{"compound": "clean W(110)", "system": "tris(tert-butoxy)(hydroxy)silane adsorbed on a full inhibitor layer of (dimethylamino)trimethylsilane (bound by SiMe3(NMe2) → SiC5H14N* + ½ H2; 2.0 per nm²), less one molecule per cell,, surface cell area 1.48 nm²", "method": "rev-vdW-DF2//r2SCAN+rVV10", "remark": "not checked against measurements", "molecular E_ads, negative for exothermic adsorption [eV]": -1.26}
{"compound": "bare TiN(100) slab", "system": "bis(ethylcyclopentadienyl)ruthenium adsorbed on a full inhibitor layer of imidazole (bound by imidazole → C3H3N2* + ½ H2; 3.9 per nm²), surface cell area 1.78 nm²", "method": "optB88-vdW//r2SCAN+rVV10", "remark": "not checked against measurements", "molecular E_ads, negative for exothermic adsorption [eV]": -1.13}
{"compound": "amorphous SiO2 with 4.1 OH per nm²", "system": "H2O adsorbed on a full inhibitor layer of trimethoxy(phenyl)silane (bound by SiPh(OMe)3 + H* → SiC8H11O2* + CH4O; 2.1 per nm²), 1.45 nm² cell", "method": "ωB97M-V//r2SCAN+rVV10", "remark": "r2SCAN+rVV10 missed its lab check on layers' densities and losses; one patch of a glass that a learned potential made; the slab has a lower form", "molecular E_ads, negative for exothermic adsorption [eV]": -0.69}
{"compound": "amorphous HfO2 with 6.7 OH per nm²", "system": "tetrakis(ethylmethylamido)hafnium adsorbed on a full inhibitor layer of ethanol (bound by EtOH + OH* → C2H5O* + H2O; 5.9 per nm²), 1.19 nm² cell", "method": "optB88-vdW//r2SCAN+rVV10", "remark": "not checked against measurements; crowded by its periodic images; one patch of a glass that a learned potential made", "molecular E_ads, negative for exothermic adsorption [eV]": -1.29}
{"compound": "bare Ru(0001)", "system": "tetrakis(dimethylamido)hafnium adsorbed on a full inhibitor layer of phenol (bound by phenol → C6H5O* + ½ H2; 2.5 per nm²), less one molecule per cell,, 1.57 nm² cell", "method": "rev-vdW-DF2//r2SCAN+rVV10", "remark": "not checked against measurements", "molecular E_ads, negative for exothermic adsorption [eV]": -0.91}
{"compound": "F-terminated amorphous Al2O3 (7.2 F nm⁻²)", "system": "methoxo(methyl)bis(methylcyclopentadienyl)hafnium adsorbed, surface cell area 2.22 nm²", "method": "rev-vdW-DF2//r2SCAN+rVV10", "remark": "not checked against measurements; one patch of a glass that a learned potential made; the slab has a lower form", "molecular E_ads, negative for exothermic adsorption [eV]": -1.99}
{"compound": "bare Cu(111)", "system": "bis(ethylcyclopentadienyl)ruthenium adsorbed on a full inhibitor layer of thiophene (bound by thiophene → C4H3S* + ½ H2; 4.7 per nm²), 1.48 nm² cell", "method": "optB88-vdW//r2SCAN+rVV10", "remark": "not checked against measurements", "molecular E_ads, negative for exothermic adsorption [eV]": -0.91}
{"compound": "silicon (100)-(2×1) surface in which every dimer carries one OH group and one hydrogen atom (OH always on the same side of the row)", "system": "MoOCl4 adsorbed, surface cell area 1.18 nm²", "method": "rev-vdW-DF2//r2SCAN+rVV10", "remark": "not checked against measurements; an electron probably moves on adsorption", "molecular E_ads, negative for exothermic adsorption [eV]": -1.13}
{"compound": "β-Si3N4(0001) with 6.0 OH and 6.0 NH per nm², carrying the product of O-H* + Ru(dmpd)2 → O-Ru(dmpd)* + Hdmpd", "system": "H2 adsorbed, 1.50 nm² cell", "method": "rev-vdW-DF2//r2SCAN+rVV10", "remark": "not checked against measurements; the precursor's own reaction is doubtful; the slab has a lower form", "molecular E_ads, negative for exothermic adsorption [eV]": -0.20}
{"compound": "clean Co(0001)", "system": "H2 adsorbed on a full inhibitor layer of 3-hexyne (bound by hexyne → C6H9* + ½ H2; 3.4 per nm²), surface cell area 1.47 nm²", "method": "RPBE//r2SCAN+rVV10", "remark": "r2SCAN+rVV10 missed its lab check on layers' densities and losses", "molecular E_ads, negative for exothermic adsorption [eV]": 0.03}
{"compound": "amorphous WO3 with 4.1 OH per nm² (a model of tungsten's native oxide), carrying the product of O-H* + Ru(acac)3 → O-Ru(acac)2* + Hacac", "system": "H2 adsorbed, surface cell area 1.46 nm²", "method": "optB88-vdW//r2SCAN+rVV10", "remark": "not checked against measurements; one patch of a glass that a learned potential made; the precursor's own reaction is doubtful", "molecular E_ads, negative for exothermic adsorption [eV]": -0.12}
{"compound": "clean tungsten-terminated WC(0001)", "system": "MoO2Cl2 adsorbed, surface cell area 0.88 nm²", "method": "optB88-vdW//r2SCAN+rVV10", "remark": "not checked against measurements; a bond of the adsorbed molecule is much longer than in the gas; a lower, reacted state exists; a structure isn't fully relaxed", "molecular E_ads, negative for exothermic adsorption [eV]": -4.09}
{"compound": "(110)-oriented Mo with a (2×1) superstructure of O in threefold hollows (one O per two surface Mo atoms)", "system": "MoCl5 adsorbed on a full inhibitor layer of (dimethylamino)trimethylsilane (bound by SiMe3(NMe2) → SiC3H9* + C2H6N*; 1.1 per nm²), less one molecule per cell,, surface cell area 1.82 nm²", "method": "r2SCAN+rVV10", "remark": "not checked against measurements", "molecular E_ads, negative for exothermic adsorption [eV]": -3.00}